| Formula | Symmetry | Method | Bulk elastic modulus [GPa] |
|---|---|---|---|
| rhombohedral N₂TiV | R-3m, No. 166 | DFT (r2SCAN) | 270 |
| Cu3Zn2Ga3S8 | P-4 | DFT (r2SCAN) | 84 |
| trigonal Co₃Cu₅ | P-3m1, No. 164 | DFT (r2SCAN) | 181 |
| Y2Rh2Hg3Zn5 | Pm | DFT (r2SCAN) | 110 |